Zn4P2S (P4/mmm, tetragonal)
functional: PBE
remark: doubtful
near-Fermi-level density of states (DOS, window half-width ≈ 0.2 eV): 0.294 states/eV per atom

CsCl-type PtSc
functional: LDA
near-Fermi-level density of states (DOS, window half-width ≈ 0.2 eV): 0.597 states/eV per atom
average Fermi velocity: 7.557 10⁵ m/s
free-carrier plasma energy averaged over all directions: 7.292 eV
direction-averaged ρλ: 7.102 10⁻¹⁶ Ω m²

Zr-Ti-Ir compound ZrTiIr4 (F-43m, cubic)
functional: revPBE
near-Fermi-level density of states (DOS, window half-width ≈ 0.2 eV): 1.085 states/eV per atom

titanium cobalt nickel silicide (Ti3Co2NiSi3) (Amm2, orthorhombic)
functional: PBEsol
near-Fermi-level density of states (DOS, window half-width ≈ 0.2 eV): 0.756 states/eV per atom

magnesium cadmium germanide (MgCdGe) (I-4m2, tetragonal)
functional: PBEsol
near-Fermi-level density of states (DOS, window half-width ≈ 0.2 eV): 0.461 states/eV per atom
average Fermi velocity: 8.651 10⁵ m/s

Sc-Cu-Cd-Al compound ScCuCdAl (F-43m, cubic)
functional: PBEsol
near-Fermi-level density of states (DOS, window half-width ≈ 0.2 eV): 0.365 states/eV per atom
average Fermi velocity: 6.436 10⁵ m/s

TaTi3Si4 (Pmmm), -1.6% uniaxial strain along [100]
functional: PBEsol
near-Fermi-level density of states (DOS, window half-width ≈ 0.2 eV): 0.569 states/eV per atom
energy difference ΔE with respect to the unstrained lattice: 1.726 meV atom⁻¹
axial stress under uniaxial loading (tensile positive): -2.646 GPa

MoRe (Cmm2)
functional: PBE
near-Fermi-level density of states (DOS, window half-width ≈ 0.2 eV): 0.925 states/eV per atom

indium aluminum arsenide (InAl3As4) (P2/m, monoclinic), under an applied pressure of 7.5 GPa
functional: rev-vdW-DF2
near-Fermi-level density of states (DOS, window half-width ≈ 0.2 eV): 0.271 states/eV per atom

PtPdNi2Si4 (Pm), +1.6% biaxial strain in the (001) plane
functional: rev-vdW-DF2
near-Fermi-level density of states (DOS, window half-width ≈ 0.2 eV): 0.252 states/eV per atom

Si2Ni (Fm-3m)
functional: RPBE
near-Fermi-level density of states (DOS, window half-width ≈ 0.2 eV): 0.309 states/eV per atom
average Fermi velocity: 6.986 10⁵ m/s

Ru-Co compound RuCo (P2/m, monoclinic)
functional: AM05
near-Fermi-level density of states (DOS, window half-width ≈ 0.2 eV): 1.399 states/eV per atom
spin polarization ratio near the Fermi energy: -1.43 %
largest atomic spin magnetic moment: 0.385 μB

Zr-Mo-Cu compound ZrMoCu6 (Pmm2, orthorhombic)
functional: LDA
near-Fermi-level density of states (DOS, window half-width ≈ 0.2 eV): 0.431 states/eV per atom

molybdenum carbide (MoC) (P63/mmc, hexagonal)
functional: PBE
near-Fermi-level density of states (DOS, window half-width ≈ 0.2 eV): 0.321 states/eV per atom

zirconium nitride (ZrN) (P63/mmc, hexagonal)
functional: r2SCAN
near-Fermi-level density of states (DOS, window half-width ≈ 0.2 eV): 0.309 states/eV per atom

PtNiTe2 (R3m), +1.6% biaxial strain in the (0001) plane
functional: r2SCAN
near-Fermi-level density of states (DOS, window half-width ≈ 0.2 eV): 0.492 states/eV per atom
average Fermi velocity: 7.020 10⁵ m/s